{"compound": "amorphous SiO2 surface bearing 4.1 OH groups per nm²", "system": "reaction [C2H3O2]* + HfCp(OMe)3 → OMe* + [C2H3O2]Hf(C5H5)(OMe)2 (HfCp(OMe)3 = (cyclopentadienyl)trimethoxohafnium) at a full inhibitor layer of acetic acid (bound by AcOH + OH* → C2H3O2* + H2O; 3.4 per nm²), 1.45 nm² supercell", "method": "r2SCAN+rVV10", "remark": "one patch of a glass that a learned potential made; the slab has a lower form", "Bader charge on the reacting Si atom in the transition state [e]": 3.34, "Bader charge on the reacting Hf atom in the transition state [e]": 2.52}